Calculated properties

amorphous oxide with a metal composition of In:Ga:Zn = 1:2:1, O atom (bonded to 1 In and 2 Ga; 2.55 Å from the defect) at an O vacancy with one H 3.3 Å away (charge -1; as H on metal; the missing O was bonded to 2 Ga and 1 Zn; the metals nearest to the vacant site are In at 1.5 Å, Ga at 1.8 Å, Zn at 2.1 Å, In at 3.2 Å and Ga at 3.3 Å) / r²SCAN (remark: such values missed their lab check; a learned potential made the glass; metals trap two of the electrons, and in HSE06 such forms are almost never as stable as charge +1) / C_Q (e²qQ/h) of ¹⁷O 5.41 MHz / asymmetry parameter of the nuclear quadrupole interaction 0.35